1. AlB2-type ScZn2: HSEsol electronic density of states near the Fermi level (within about 0.4 eV) 0.483 states/eV per atom, max. Γ phonon freq. (computed cell) 253.3 cm-1
2. HfTiMoCu (Imm2, orthorhombic): r2SCAN+rVV10+SOC electronic density of states near the Fermi level (within about 0.4 eV) 0.711 states/eV per atom
3. VWMo2S6Se2 (P1, triclinic): r2SCAN+D3(BJ)-ATM+SOC electronic density of states near the Fermi level (within about 0.4 eV) 0.324 states/eV per atom
4. MgInGa4S8 (F-43m, cubic), uniaxial strain ∥ [111]: -3%: PBEsol+D3(BJ) electronic density of states near the Fermi level (within about 0.4 eV) 0.179 states/eV per atom
5. BaAg2 (P6/mmm): GGA-PBEsol electronic density of states near the Fermi level (within about 0.4 eV) 0.442 states/eV per atom
6. Ga7N3Sb4 (R3, rhombohedral): GGA-PBEsol electronic density of states near the Fermi level (within about 0.4 eV) 0.188 states/eV per atom
7. Zr2HfNbSe8 (C2/m, monoclinic), (100) biaxial strain, ε = -1%: r²SCAN electronic density of states near the Fermi level (within about 0.4 eV) 0.330 states/eV per atom
8. 1T-PtSe2 (P-3m1, trigonal): LDA (VWN) electronic density of states near the Fermi level (within about 0.4 eV) 0.254 states/eV per atom